{"formula": "parallel-stacked bilayer MoS2 at the midpoint of the sliding path from AbA BcB to AbA CaC", "case": "out-of-plane pressure of 1 GPa, stacking labeled bottom to top, anions in uppercase", "xc": "DFT (LDA)", "remark": "not checked against measurements", "H − H(AbA BcB) [meV per unit cell]": 27.00, "interlayer gap Δz between the interfacial atomic planes [Å]": 2.921}
{"formula": "0°-aligned WS2/WS2 bilayer with both layers on AbA sites", "case": "out-of-plane pressure of 4 GPa, stacking labeled bottom to top, anions in uppercase", "xc": "rev-vdW-DF2", "remark": "not checked against measurements; sensitive to the choice of valence shells", "H − H(AbA BcB) [meV per unit cell]": 192.29, "interlayer gap Δz between the interfacial atomic planes [Å]": 3.291}
{"formula": "parallel bilayer of WSe2 with its upper layer shifted 1/6 of the cell's long diagonal from AbA AbA stacking", "case": "under a vertical pressure of 4 GPa, sites lettered from the bottom, anions in capitals, AbA BcB is at 1/3", "xc": "r²SCAN+rVV10", "remark": "not checked against measurements", "H − H(AbA BcB) [meV per unit cell]": 119.19, "interlayer gap Δz between the interfacial atomic planes [Å]": 3.234, "electrostatic potential difference (vacuum above minus vacuum below) [mV]": -18.8}
{"formula": "parallel bilayer of H-MoTe2 in AbA AbA stacking", "case": "out-of-plane pressure of 8 GPa, stacking labeled bottom to top, anions in uppercase", "xc": "optB86b-vdW", "remark": "not checked against measurements; sensitive to the choice of valence shells", "H − H(AbA BcB) [meV per unit cell]": 460.41, "interlayer gap Δz between the interfacial atomic planes [Å]": 3.538}
{"formula": "a parallel bilayer of MoSe2 in AbA AbA stacking", "case": "under a vertical pressure of 8 GPa, sites lettered from the bottom, anions in capitals", "xc": "HSE06-D3(BJ) on r²SCAN+rVV10 geometries", "remark": "not checked against measurements; sensitive to the layer spacing, which this method didn't relax", "H − H(AbA BcB) [meV per unit cell]": 442.27}